First-principles data

DFT (LDA) gives NbIrGa5 in P4/mmm (at 10 GPa) a volume of 15.0 Å³/atom.
DFT (r2SCAN) gives Zr3Pt2NiSi3 in Imm2 a formation energy of -1.05 eV/atom.
DFT (LDA) predicts that SbS in P-3m1 has a formation energy of -0.25 eV/atom.
hybrid DFT (HSE06) gives Mg6BiSbN in F-43m (+3% biaxial strain in the (001) plane, other dimensions held) a density of states within about 0.2 eV of the Fermi level of 0.316 states/eV per atom.